DFT results

| compound | symmetry | functional | remark | result |
|---|---|---|---|---|
| Nb3Au | Pm-3n | DFT (r2SCAN) | the magnetic order is undecided | largest site-resolved magnetic moment 0.14 μ_B; volume magnetization μ_0M 0.11 T; Fermi-level spin polarization magnitude 14 %; min(E_non-FM) − E_FM 2 meV per magnetic atom |
| Sc5In | Cmmm | DFT (r2SCAN) | - | largest site-resolved magnetic moment 0.45 μ_B; volume magnetization μ_0M 0.00 T; Fermi-level spin polarization magnitude 0.00 %; min(E_non-FM) − E_FM -9 meV per magnetic atom |
| CaNi4Zn | P-6m2 | r²SCAN+rVV10 | - | largest site-resolved magnetic moment 0.42 μ_B; volume magnetization μ_0M 0.16 T; Fermi-level spin polarization magnitude 62 %; min(E_non-FM) − E_FM 8 meV per magnetic atom |
| double perovskite LiLa2MoO6 | - | hybrid DFT (HSE06) | - | largest site-resolved magnetic moment 0.48 μ_B; volume magnetization μ_0M 0.09 T; min(E_non-FM) − E_FM 2 meV per magnetic atom |